Calculated properties

Task: estimate the DD-PBE0 on HSE06 geometries result for La on Hf's site in HfZrO4 [Pc] (polar orthorhombic phase, Hf and Zr in alternate (001) planes, charge +2, spin 3/2, about C1 symmetry, nucleus: Zr with 7 O at 2.03 to 2.28 Å, 8.26 Å from the atom with the most spin) (remark: a lower, rearranged state exists; the defect's images may have set the spin's place).
Answer: quadrupole coupling eQVzz/h of ⁹¹Zr 23.3 MHz and net spin on the atom (in its Voronoi cell) 0.008 electrons

Q: What does DD-PBE0 on HSE06 geometries give for Cl incorporated on the O sublattice neighboring Hf incorporated on the Zr sublattice in baddeleyite (zirconium dioxide) (charge 0, spin 1/2, on the O site with 3 Zr at a mean 2.09 Å, about C1 symmetry, nucleus: Zr with 7 O at 2.06 to 2.29 Å, 3.12 Å from the atom with the most spin) (remark: not checked against measurements)?
A: The quadrupole coupling eQVzz/h of ⁹¹Zr is -8.33 MHz.